Computed values

Calculations on interstitial nickel (Niᵢ) in GaN (charge +1, spin 1/2, about Cs symmetry, nucleus: Ga with 4 N at 1.90 to 2.10 Å and 1 Ni at 2.31 Å, 2.31 Å from the atom with the most spin, mean of 2 alike) with DD-PBE0 on HSE06 geometries (remark: the sign means little, as η is near 1) yield a ⁶⁹Ga quadrupole coupling constant of 33.7 MHz.
Calculations on an oxygen–oxygen defect pair (Oᵢ–Oᵢ) in monoclinic Ga₂O₃ (charge +1, spin 1/2, about C1 symmetry, nucleus: Ga with 4 O at 1.79 to 2.03 Å, 2.41 Å from the atom with the most spin) with PBEsol on HSE06 geometries (remark: this charge is never the stable one) yield a ⁶⁹Ga quadrupole coupling constant of 67.5 MHz and a spin-up minus spin-down electron count in the atom's Voronoi cell of -0.001 electrons.